At the r²SCAN level, antiperovskite ErRh₃C (remark: 4f moments left out) shows a net magnetic moment μ of 0.00 μ_B/atom. According to r2SCAN+rVV10, LaTh₂SbTe₂ (P3̄m1, trigonal) has a net magnetic moment μ of 0.00 μ_B/atom. At the r²SCAN level, Rh4Ga2Al3 (I4/mmm) shows a net magnetic moment μ of 0.00 μ_B/atom. According to r2SCAN+rVV10, Ta₁₄S₂₉ (P1, triclinic) (remark: the magnetic order is undecided) has a net magnetic moment μ of 0.04 μ_B/atom. According to r²SCAN, Zn₃BN₃ (R3c, rhombohedral) has a net magnetic moment μ of 0.00 μ_B/atom. At the HSE level, CdZrSn₅O₁₃ (C2/m, monoclinic) shows a net magnetic moment μ of 0.00 μ_B/atom. According to r²SCAN, LiPt₃ (Cmmm, orthorhombic) has a net magnetic moment μ of 0.00 μ_B/atom. At the r2SCAN+rVV10 level, aluminium antimonate (AlSbO₄) (P2₁2₁2, orthorhombic) shows a net magnetic moment μ of 0.00 μ_B/atom.